{"compound": "Ti₅NbC₆", "space_group": "P3̄m1, No. 164", "system": "-1.5% uniaxial strain along [0001]", "method": "PET-MAD-S 1.6 (machine-learned potential)", "softest optical mode frequency at q = 0 (negative if unstable) [cm^-1]": 110.3}
{"compound": "Hf₃TiSSe₇", "space_group": "P3m1, No. 156", "method": "rVV10", "formation energy from the elements [eV/atom]": -1.27}
{"compound": "GaInB₂N₄", "space_group": "I4̄2m, No. 121", "method": "PET-OMAD-S (machine-learned potential)", "volume per atom [Å^3/atom]": 9.1}
{"compound": "Al₂YGe₂", "space_group": "P3̄m1, No. 164", "method": "DFT-HSE06", "mean density of states in a window of roughly ±0.2 eV centred on EF [states/eV per atom]": 0.268}
{"compound": "La₄Si₃GeO₁₄", "space_group": "Pm, No. 6", "system": "on the lattice of Y4Si3GeO14", "method": "DFT-r2SCAN", "softest optical mode frequency at q = 0 (negative if unstable) [cm^-1]": 33.71, "ε∞ (isotropic average)": 3.357, "mean long-wavelength refractive index": 1.832}
{"compound": "InYGe₂O₇", "space_group": "C2, No. 5", "system": "+1% biaxial strain in the (001) plane", "method": "DFT-r2SCAN", "remark": "without LO-TO splitting", "highest-frequency Γ mode without LO–TO splitting [cm^-1]": 907}
{"compound": "perovskite ZnKF₃", "space_group": "Pm3̄m, No. 221", "experimental value": "a = 4.06 Å (perovskite, cubic perovskite cell), density 4.02 g/cm³ (perovskite)", "method": "DFT-r2SCAN", "cell length a [Å]": 4.051, "ρ [g/cm^3]": 4.033, "average nearest-neighbor distance [Å]": 2.193, "mean bond length at the K site for 12-fold coordination [Å]": 2.865}
{"compound": "Ga₂Ir₄ZrHf", "space_group": "Cmmm, No. 65", "method": "SevenNet-l3i5 (machine-learned potential)", "polycrystalline shear wave velocity [km s⁻¹]": 1.927, "Debye temperature from elastic constants [K]": 257.2}